Crystal; Symmetry; System; Method; Remark; Result
Ca2Ni3Ge2; Pmma, No. 51; r²SCAN geometry, b < c < a setting; PBEsol + Boltzmann transport with a constant mean free path; "the same calculation in r2SCAN missed its lab check; so anisotropic that a polycrystal's value can lie far from the mean"; "ordinary low-field Hall coefficient R_H for B ∥ a at 295 K (negative for electrons) -4.04 ×10⁻¹⁰ m³/C; ordinary low-field Hall coefficient R_H for B ∥ b at 295 K (negative for electrons) 5.46 ×10⁻¹⁰ m³/C; ordinary weak-field Hall coefficient at 295 K with the field along the c axis (negative for electron-like carriers) 1.95 ×10⁻¹⁰ m³/C; 295 K ordinary Hall coeff. (low field, avg. over directions, − for electrons, + for holes) 1.12 ×10⁻¹⁰ m³/C"
wurtzite AlN:Zr with 6.25% cation-site substitution and 2.08% of cation sites vacant for charge compensation; -; zero external stress, random alloy modelled by one Al44Zr3N48 SQS, no domain walls; r²SCAN; not checked against measurements; "elastic modulus C11 368 GPa; elastic modulus C12 141 GPa; elastic modulus C13 109 GPa; elastic modulus C33 318 GPa; elastic modulus C44 114 GPa"
InGaZnO4 (R3m) with Ge on 6.25% of the In sites (7.7×10²⁰ cm⁻³); -; crystal with Ga and Zn in separate layers, periodic array of neutral dopants, at the undoped r2SCAN lattice, no spin-orbit coupling; LAK on r²SCAN geometries; the same calculation in HSE06 missed its lab check; "Burstein–Moss shift ΔE_BM (undoped host, rigid bands, same electron concentration) 0.979 eV; rigid-band conductivity effective mass of the pure host at the same free-electron density 0.394 mₑ; bare plasma frequency ω_p of the pristine host under rigid-band n-type doping to the same carrier density 1.64 eV"
gas-phase dissociative electron attachment e⁻ + MoO2(NEt2) → MoO(NEt2) + O⁻; -; -; PBE0-D3(BJ)//ωB97X-D3(BJ); not checked against measurements; thermodynamic energy threshold E_thr at 0 K 5.04 eV
the intermediate in the aqueous oxidation of the Ge-Ge bond of Ge(GeH3)(OH)2-GeH3 (a cluster model of germanium) by peracetic acid with HF; -; "3 further explicit waters, etchant at 1 mol/L, its parts already together, multistep oxidation; at this point: adduct"; ωB97M-V/SMD//B3LYP-D4; -; "Ge-Ge WBO (bond to leaving group) 0.93; IAO partial charge of the central Ge 0.86 e; partial charge on the leaving germanium from intrinsic atomic orbital analysis 0.29 e"
bare W(110); -; "reaction [C2H5O]* + HfI4 → I* + [C2H5O]HfI3 at a full inhibitor layer of ethanol (bound by EtOH → C2H5O* + ½ H2; 6.7 per nm²), less one molecule per cell,, 1.48 nm² cell"; optB88-vdW//r²SCAN+rVV10; "not checked against measurements; the reference layer relaxed to a lower form"; ΔE, separated reactants → adsorbed products -1.61 eV
fluorine substituting for oxygen in amorphous InGaZnO4 generated with a cooling rate of 3 K/ps; -; E_F = E_CBM, chemical potentials from ½F2 and ½O2, O site with bonds of 1.85 Å to Ga, 1.97 and 2.14 Å to Zn and 2.21 Å to In before substitution; DD-PBE0; "a learned potential made the glass; not checked against measurements; one site in one model; includes a lasting rearrangement of the glass"; charged-state formation energy (q = -1) 0.62 eV
amorphous Al2O3 with 7.2 OH per nm²; -; Si atom (bonded to 3 Cl and Si) of intact adsorbed Si2Cl6, coverage 0.90 per nm²; r²SCAN ΔSCF on r²SCAN+rVV10 geometries; "its lab check passed, but had no case like this; one small patch, and a learned potential made the glass; the surface is metastable, as it has a lower form; a bond of the surface opens"; E_B(Si 2p3/2) (adsorbate-free surface E_vac = 0, calibrated to one experimental line) 107.61 eV
a free-standing (100) film of 6 cation layers cut from brookite (Pbca) TiO2; -; indexed on a 9.2 × 5.4 × 5.1 Å cell, with 3 HF taken up on each face per 28 Å² cell; one-shot HSE06 on r²SCAN+rVV10 orbitals and geometries; "not checked against measurements; these methods wrongly put other TiO2 phases below rutile"; "energy with respect to bulk rutile (P42/mnm) and gas-phase HF at 0 K -339.1 meV per cation; energy of the parent bulk crystal relative to bulk rutile (P42/mnm) -42.7 meV per cation"
copper; Fm-3m, No. 225; Mg_Cu–S_Cu defect pair, 108-site supercell, pair separation 3.48 Å, lattice-site separation 3.57 Å, 4 common host neighbors; r²SCAN; this method missed its lab check on indium's pairs in Cu and Ag; E_b (positive if bound) -0.030 eV
gas-phase reaction Mo(CO)5(PF3) → Mo(CO)5 + PF3; -; -; a collision-limit estimate on PBE0-D3(BJ); not checked against measurements; "log10(k∞,max/s⁻¹) at 200 °C 0.2; log10(k∞,max/s⁻¹) at 300 °C 3.3; log10(k∞,max/s⁻¹) at 400 °C 5.4"
baddeleyite-type hafnium dioxide; -; point defect Mo_i, charge +1, spin 1/2, about C1 symmetry, nucleus: Hf with 7 O at 2.10 to 2.26 Å, 2.85 Å from the atom with the most spin; HSE06; "hardly checked against measurements for such a metal; the isotropic part lacks core polarization"; "¹⁷⁷Hf A-tensor eigenvalue of smallest magnitude -4.19 MHz; ¹⁷⁷Hf A-tensor eigenvalue of intermediate magnitude -4.71 MHz; hafnium-177 hyperfine interaction tensor eigenvalue farthest from zero -5.19 MHz"
TiSi2; Fddd; Ni migration by the interstitial mechanism, axes a < b < c; RPBE on r²SCAN geometries; not checked against measurements; "activation energy for migration in three dimensions 1.74 eV; solution energy at the highest saddle point, relative to bulk Ni 2.25 eV"
the reaction Ir(EtCp)(chd)* → Ir(chd)* + (EtCp)* on Ir(111); -; chd: 1,3-cyclohexadiene; RPBE//rev-vdW-DF2; this method puts whole depositions too far uphill; reaction energy with each species adsorbed separately -2.21 eV
the reaction Al(CH3)3* + MoCl5* → Al(CH3)3Cl* + MoCl4* on Mo(321); -; -; r²SCAN+rVV10//rev-vdW-DF2; this method puts whole depositions too far uphill; reaction energy with each species adsorbed separately 0.19 eV
F2 on dehydrated amorphous SiO2 with strained, exposed Si and 1.4 free OH/nm²; -; undissociated, 0.69 molecules/nm²; r²SCAN+rVV10; "one small patch, and a learned potential made the glass; the surface is metastable, as it has a lower form; at best metastable, as a reacted form is lower in r2SCAN+rVV10"; "closest nonbonded contact between adsorbate F and surface O 2.53 angstrom; largest change in F-F bond length on adsorption 0.010 angstrom"
Si dangling-bond center (•Si≡N3) with its Si replaced by Al near the interface between SiO2 and the underlying Si3N4; -; depth in a-Si3N4 = 2.0 Å, relative to interface 1; HISS; "one site in one model; a metastable level in HSE06; includes a wider rearrangement of the stack; the same calculation in HSE06 missed its lab check"; ε(+2/+1) − E_VBM, a-Si3N4 1.45 eV
diamond cubic elemental silicon; Fd-3m, No. 227; point defect Ta_i, total spin moment of 3 μB in the +2 charge state and 2 μB in the +1 charge state; DD-r²SCAN; "the spin is unsure; such barriers missed their lab check, and real ones can be far lower"; "non-radiative electron-capture barrier by Marcus theory, starting from charge state +2 2.25 eV; hole capture barrier E_b (classical, CCD, initial charge state q = +1) 0.09 eV; Marcus barrier height for hole trapping at the defect with charge +1 0.09 eV"
the reaction SiH2* → SiH* + H* on Co(0001); -; -; rev-vdW-DF2; "this method missed its lab check; no saddle was found on the path"; forward barrier on the proposed reaction coordinate, measured from the adsorbed reactant 0.48 eV
tantalum(III) nitride; P-6m2, No. 187; point defect C_i, most stable site, C takes a site of N and pushes that atom out, C next to 1 N, host N displaced off the lattice sites; r²SCAN; -; "lowest of the three local vibrational mode energies of C (host atoms fixed) 83 meV; second-lowest of the three local vibrational mode energies of C (host atoms fixed) 83 meV; highest of the three localised-mode energies of carbon (frozen host) 160 meV"
L12 NbRu3; Pm-3m, No. 221; r²SCAN geometry; r²SCAN; -; "ballistic conductance per unit area across the (001) plane 1.53 ×10¹⁵ S/m²; ballistic conductance per unit area across the (110) plane 1.52 ×10¹⁵ S/m²; ballistic conductance per unit area across the (111) plane 1.55 ×10¹⁵ S/m²"
one added water molecule (whole or as two hydroxyls) in amorphous In-Zn oxide (In:Zn = 1:3); -; at a site beside a void where it rests at charge 0 as two hydroxyls, with O bonded to Zn at 2.00 Å, Zn at 2.02 Å, Zn at 2.04 Å, and O bonded to In at 2.16 Å, Zn at 2.21 Å, Zn at 2.26 Å; HISS; "a learned potential made the glass; not checked against measurements, and a related check on crystals missed; one site in one model"; E(2 OH) − E(intact molecule) -0.27 eV
cyclo[CH(SiH2)CHCHCHCH](a) → Cp(a) + SiH2(a) step on a TaSi2(10-12) slab with Si termination; -; -; optB88-vdW//rev-vdW-DF2; the same calculation in rev-vdW-DF2 missed its lab check; forward activation barrier from the adsorbed reactant 1.01 eV
wurtzite aluminium nitride; P6_3mc, No. 186; Mg_Al–Si_Al complex, minimum-energy configuration at every charge state; r²SCAN; not checked against measurements; "Ω_rel at q = 0 1.0 Å3; biaxial strain coefficient of the formation energy, (001) plane, tensile strain positive, charge state q = 0 -35 meV/%; minimum ∂E_form/∂ε over orientations, uniaxial tension along [100] with lateral relaxation, charge state 0 -22 meV/%; dE_f/dε for uniaxial stress ∥ [100] (ε > 0 in tension, q = 0, max. over orientations) -8 meV/%"
gas-phase ion-pair formation e⁻ + Mo(iPrCp)H → Mo(iPrCp)⁺ (rearranged) + H⁻ + e⁻; -; -; ωB97M-V//ωB97X-D3(BJ); "not checked against measurements; a ground state's spin is unsure"; thermodynamic energy threshold E_thr at 0 K 7.87 eV
a-Si3N4 with 4.3 NH2/nm² and 4.3 NH/nm²; -; "reaction C6H5S* + H* → PhSH at a full inhibitor layer of benzenethiol (bound by PhSH + NH2* → C6H5S* + NH3; 3.4 per nm²), lateral cell area: 1.16 nm²"; transition-state theory on r²SCAN+rVV10; "this method missed its lab check on layers' densities and losses; from a constrained structure, not a true saddle; its edge-sharing tetrahedra may be unusually reactive; one patch of a glass that a learned potential made; the slab has a lower form; with estimated vibrations"; "Arrhenius activation energy E_a,f of the forward step, T = 250 °C 2.94 eV; log10(A/s⁻¹) for the forward reaction at 250 °C 13.5; log10[k₊ (s⁻¹)] for the forward reaction at 250 °C -14.9; lg(k_rev/s⁻¹), T = 250 °C 11.6"
CdS; P63mc; Ag on Cd's site at the I2 stacking fault on (0001), charge -1; r²SCAN; not checked against measurements; "dopant segregation energy at the site closest to the fault plane, taken from the side of the polar fault with the lower dopant energy, negative values meaning segregation is favored 0.022 eV; dopant segregation energy at the most favorable site near the fault, taken from the side of the polar fault with the lower dopant energy, negative values meaning segregation is favored -0.002 eV"
gas-phase dissociative ionization e⁻ + GaCl(NEtMe) → Ga(NEtMe)⁺ + Cl + 2 e⁻; -; -; CCSD(T)//ωB97X-D3(BJ); not checked against measurements; thermodynamic energy threshold E_thr at 0 K 9.88 eV
Cu on Ru(0001)-supported pseudomorphic bilayer Al (one adatom); -; -; transition-state theory on r²SCAN+rVV10; "not checked against measurements; the adatom is metastable, as it's lower once it enters or rearranges the surface; the added element's arrangement is assumed; the prefactor is assumed, and may be tenfold off; only a scale, as the barrier is under 3 kT"; "adatom-surface atom exchange rate per path at 25 °C 2.7e+12 s⁻¹; adatom-surface atom exchange rate per path at 100 °C 2.7e+12 s⁻¹; adatom-surface atom exchange rate per path at 250 °C 2.7e+12 s⁻¹; adatom-surface atom exchange rate per path at 400 °C 2.7e+12 s⁻¹"
Sc(CH3CH(CH2)CH3)Cp2 adsorbed on Al/Sc-terminated Al3Sc(111); -; -; RPBE//rev-vdW-DF2; "the same calculation in rev-vdW-DF2 missed its lab check; a pose with a barely broken bond is lower; some starts fell apart, so it may be short-lived"; formation energy relative to Sc(s), CH4(g) and H2(g) 14.71 eV
InGaZnO4 (R3m) with Ta on 25% of the Zn sites (3.1×10²¹ cm⁻³); -; crystal with Ga and Zn in separate layers, periodic array of neutral dopants, at the undoped r2SCAN lattice, site symmetry m, no spin-orbit coupling; r²SCAN; "not checked against measurements; another form is close in energy, and other methods may prefer it; the valence band edge is ill-defined"; "shift of the lowest majority-spin VBM-derived level upon doping -1.218 eV; spectral weight carried by the lowest level split from the top of the valence band, for majority spin 11 %; doping-induced shift of the second-lowest level of the split valence band edge (majority spin) -1.130 eV; spectral weight of the second-lowest majority-spin level derived from the valence-band edge 10 %; shift on doping of the third-lowest level into which the valence band edge splits (majority spin) -0.508 eV; spectral weight of the third-lowest level into which the valence band edge splits (majority spin) 26 %"
an isolated pair of neutral Ga and As atoms; -; lowest electronic state found, spin-unrestricted; scalar-relativistic r²SCAN; -; "difference between the numbers of majority- and minority-spin electrons at 1.2 Å 0.00; difference between the numbers of majority- and minority-spin electrons at 1.3 Å 0.00; difference between the numbers of majority- and minority-spin electrons at 1.4 Å 0.00; difference between the numbers of majority- and minority-spin electrons at 1.5 Å 0.00; difference between the numbers of majority- and minority-spin electrons at 1.6 Å 0.00; difference between the numbers of majority- and minority-spin electrons at 1.8 Å 0.00"